DFT results

Ba4SrMn2O9 in P321
functional: r2SCAN+U
maximum spin moment within an atomic sphere: 2.62 μ_B
mean spin-splitting energy over the uppermost 1 eV of the occupied bands: 0.006 eV
average spin splitting within 1 eV above the conduction band minimum: 0.003 eV
energy by which the best altermagnetic configuration is favored over the best non-altermagnetic one: 0.5 meV per magnetic atom

Sr8Mn2FeN8 in C2/m
functional: r²SCAN
maximum spin moment within an atomic sphere: 2.50 μ_B

CaV2(HPO4)(PO4)2 in P2_1/c
functional: r2SCAN+U
maximum spin moment within an atomic sphere: 1.56 μ_B
energy by which the best altermagnetic configuration is favored over the best non-altermagnetic one: -0.5 meV per magnetic atom

YFeAl in Imma
functional: r²SCAN
maximum spin moment within an atomic sphere: 2.76 μ_B
energy by which the best altermagnetic configuration is favored over the best non-altermagnetic one: -102 meV per magnetic atom